DFT results

formula & space group & case & method & remark & result & observed \\
\hline
YBi$_{2}$O$_{4}$Cl & P4/mmm & - & DFT-PBEsol & - & harmonic mean of the directional hole effective masses 0.916 m_e; polycrystalline shear modulus in the Voigt-Reuss-Hill approximation 39.82 GPa; isotropic Young's modulus in the Voigt–Reuss–Hill (VRH) scheme 102.0 GPa; elastic stiffness constant C$_{11}$ 177.4 GPa; elastic stiffness constant C$_{12}$ 96.11 GPa & - \\
C$_{5}$Si & P3m1 & -0.75% biaxial strain in the (0001) plane & PBE0 & - & theoretical band-gap energy 2.65 eV & - \\
TiRh & Pm$\bar{3}$m & on the lattice of FeRh & DFT-PBE & - & ⟨d$_{NN}$⟩ 2.603 angstrom; average Ti-site bond length (8 nearest neighbors) 2.603 angstrom & - \\
Ru$_{2}$CoSn & Fm$\bar{3}$m & - & optB88-vdW & - & DOS near E$_{F}$ (about ±0.4 eV) 1.343 states/eV per atom; electron spin polarization in an energy window around E$_{F}$ -8.85 %; maximum site-projected spin moment 1.338 μ_B & - \\
AgSbSn$_{2}$O$_{6}$ & R3 & - & CHGNet 0.3.0 (machine-learned potential) & - & frequency of the lowest Γ-point optical mode (negative values denote imaginary frequencies) 58.68 cm⁻¹ & - \\
HfMoO$_{5}$ & Pm & +3% uniaxial strain along [100], other dimensions held & PBE0@PBE & - & theoretical band-gap energy 3.24 eV & - \\
CsRbVO$_{3}$ & Cmce & - & PBE+U & - & enthalpy of formation -2.21 eV per atom & - \\
TaSbO$_{5}$ & I4mm & at 20 GPa & DFT-PBEsol & doubtful & minimum distance from Sb to its nearest neighbors 1.834 angstrom; largest Sb–ligand distance in the first coordination shell 1.852 angstrom & - \\
TiS2 & P-3m1 & - & PBE+D3(BJ) & - & lattice constant a 3.356 angstrom; lattice parameter c 5.513 angstrom; calculated density 3.458 g/cm3; ⟨d$_{NN}$⟩ 2.408 angstrom; minimum distance from S to its nearest neighbors 2.408 angstrom; largest S–ligand distance in the first coordination shell 2.408 angstrom & a = 3.412 Å (CdI2 type), density 3.21 g/cm³ (polycrystal) \\
BiSbTe$_{3}$ & - & 2D sheet & MS2 & - & ionization energy 5.18 eV & - \\
ordered ZnS$_{0.5}$Te$_{0.5}$ & P$\bar{4}$m2 & -2.25% biaxial strain in the (110) plane & PBE0@PBE & - & theoretical band-gap energy 2.46 eV & unstrained ZnS0.5Te0.5 (alloy): band gap 2.36 eV \\
Zn$_{2}$Fe$_{2}$Ir$_{2}$O$_{9}$ & P$\bar{3}$c1 & - & PBE+U & - & lattice constant a 5.207 angstrom; lattice parameter c 13.85 angstrom & - \\